Crystal; Symmetry; Theory; Remark; Result
Tl2AgInF6; Fm-3m; HSE06; -; "calculated smallest valence-to-conduction band separation at the same k-point 3.88 eV; calculated SOC-corrected band gap 3.66 eV; calculated spin-orbit-corrected direct band-gap energy 3.66 eV"
Mn2ZrSnO6; R3; HSE06; -; "calculated smallest valence-to-conduction band separation at the same k-point 3.83 eV; calculated SOC-corrected band gap 3.71 eV"
BaSb2O4; C2/m; HSE06; -; "calculated smallest valence-to-conduction band separation at the same k-point 4.17 eV; calculated SOC-corrected band gap 4.06 eV; calculated spin-orbit-corrected direct band-gap energy 4.16 eV"
Cs2PbBe2Se4; C2/m; HSE06; -; "calculated smallest valence-to-conduction band separation at the same k-point 2.10 eV; calculated SOC-corrected band gap 1.62 eV; calculated spin-orbit-corrected direct band-gap energy 1.93 eV"
KTmS2; R-3m; HSE06; 4f levels left out; calculated smallest valence-to-conduction band separation at the same k-point 4.18 eV
SrEuZn2O2S2; P3m1; HSE06; -; calculated smallest valence-to-conduction band separation at the same k-point 1.24 eV
Na2Y2NpS6; C2/m; HSE06; -; calculated smallest valence-to-conduction band separation at the same k-point 3.06 eV
NaBeVO4; I-4; r²SCAN; -; calculated smallest valence-to-conduction band separation at the same k-point 4.10 eV